Q: What does HSE06 hybrid DFT give for Mg$_2$Au$_3$Bi (P4/mmm)?
A: The density of states within about 0.4 eV of the Fermi level is 0.346 states/eV per atom.

Q: What does HSE06 hybrid DFT give for a substitutional Zn impurity at the Pd site (Zn$_{\mathrm{Pd}}$) in YPt$_5$Pd$_2$ (Pbam) (1 in 8)?
A: The density of states within about 0.4 eV of the Fermi level is 0.574 states/eV per atom.

Task: estimate the HSE06 hybrid DFT result for a neutral Pt vacancy in Fe3PtNi4 (R-3m) (32-atom cell) (remark: doubtful: the run may have ended in a false, metastable or unconverged electronic or spin state).
Answer: density of states within about 0.4 eV of the Fermi level 0.327 states/eV per atom, spin polarisation near the Fermi level -36.85 %, net spin moment of the cell 52.63 μB and largest spin moment on one atom 3.326 μB

Task: estimate the WC result for a neutral interstitial C atom (C$_{\mathrm{i}}$) in Ta$_2$Pt$_9$Al (P4/mmm) (24-atom cell).
Answer: density of states within about 0.4 eV of the Fermi level 0.488 states/eV per atom